Simulation summary

The (100) surface of Zr<sub>2</sub>PdAl<sub>2</sub> in P4/mbm, tetragonal (12.9 Å thick) was studied in HSE12, where its work function equals 3.37 eV. Within vdW-DF-C09, the (100) surface of CaNiRuGe<sub>2</sub> in I-4m2, tetragonal (6.0 Å thick) is found to have a work function of 3.87 eV. The (100) surface of CaNi<sub>2</sub>In<sub>2</sub> in I4/mmm, tetragonal (6.5 Å thick) was studied in HISS, where its work function equals 4.05 eV. The (101) surface of TaNb<sub>2</sub>Ge<sub>2</sub> in P4/mbm, tetragonal (9.4 Å thick) was studied in HSE, where its work function equals 3.93 eV. Within GGA-PBEsol, the (11-20) surface of Sc<sub>2</sub>CuGa<sub>3</sub> in P3m1, trigonal (4.2 Å thick) is found to have a work function of 4.28 eV. Within HSE, the (100) surface of BaZn<sub>2</sub>AlGe in I4mm, tetragonal (8.9 Å thick) is found to have a work function of 3.37 eV. Within HSE, the (001) surface of Ni<sub>8</sub>Al in I4/mmm, tetragonal (3.5 Å thick) (remark: doubtful: the cells may be in different spin or electronic states, so their differences needn't come from the stated change) is found to have a work function of 4.28 eV. Within r²SCAN, a (100) thin film of W<sub>2</sub>Pt<sub>4</sub>Ni<sub>3</sub> (~8 Å thick, indexed on the ordered crystal's axes, outermost Ni replaced by Pd) is found to have a work function of 4.30 eV. A (001) thin film of FeCoNi (~11 Å thick, indexed on the ordered crystal's axes, outermost Fe replaced by Cu) was studied in HSE, where its work function equals 4.27 eV. A (10-10) film of Y3PTe2 (about 11 Å thick (on the ordered crystal's own axes), with S for the outermost Te) was studied in GGA-PBEsol, where its work function equals 3.17 eV. The (100) surface of BaZn<sub>2</sub>InSn in P4/nmm, tetragonal (4.6 Å thick) was studied in vdW-DF-C09, where its work function equals 3.03 eV. The (10-10) surface of Fr<sub>2</sub>BiF<sub>6</sub> in P-3m1, trigonal (11.4 Å thick) was studied in HSE, where its work function equals 5.29 eV. A (100) thin film of BaAgSb (~7 Å thick, indexed on the ordered crystal's axes, outermost Ag replaced by Cu) was studied in HSE (remark: doubtful: the cells may be in different spin or electronic states, so their differences needn't come from the stated change), where its work function equals 3.41 eV. The (110) surface of Zr<sub>2</sub>Ti<sub>2</sub>VN<sub>5</sub> in I4mm, tetragonal (6.5 Å thick) was studied in r²SCAN, where its work function equals 2.50 eV. The (10-10) surface of Y<sub>2</sub>Cu<sub>6</sub>Al in P-3m1, trigonal (13.9 Å thick) was studied in GGA-PBEsol, where its work function equals 3.26 eV. The (10-10) surface of ZrCuAl in P-62m, hexagonal (22.7 Å thick) was studied in BEEF-vdW, where its work function equals 3.73 eV.